aragonite calcium carbonate by HSE06 → theoretical smallest direct band-gap energy E_g,dir 6.23 eV
SiC4N4H10 in C2/c, #15 by r2SCAN → calculated density 1.59 g cm⁻³, energy above the convex hull of competing phases 161 meV per atom, cohesive energy of the solid 4.31 eV per atom
Ti4O5 in P4/n, #85 by r2SCAN → magnetization M 0.00 Bohr magnetons per atom
monoclinic gadolinium tungstate, temperature: 300 by Boltzmann equation in r2SCAN (remark: without scattering by spins) → lattice thermal conductivity (κ_xx + κ_yy + κ_zz)/3 at room temperature in r2SCAN 1.92 W/m-K, κ_lat along the lowest-conductivity axis (T = 300 K, BTE, r²SCAN) 1.79 W/m-K, κ_L,max/κ_L,min at room temperature (r2SCAN, BTE) 1.15
InSbS3 in P2_1/m, #11 by r2SCAN+rVV10 → shear modulus 20 GPa, Young's modulus 51 GPa
RhSbAs in P2_1/c, #14 by HSE06 → theoretical E_g 0.59 eV [lab value: band gap 0.4 eV (ceramic, 300 to 500 K, thermal gap, approximate, resistivity vs temperature)]
Ti2NbSnN in Cmcm by r2SCAN → enthalpy of formation -0.94 eV per atom
La3In4Ge in I4/mcm, (310) surface by r2SCAN+rVV10 → surface energy γ 1.06 J m⁻²